silicon monotelluride, gallium replacing silicon (GaSi) in a sheet, 1 of 18 replaced by r2SCAN meta-GGA -> computed largest energy gap near the Fermi level 0.417 eV, computed electronic gap between occupied and empty levels 0.000 eV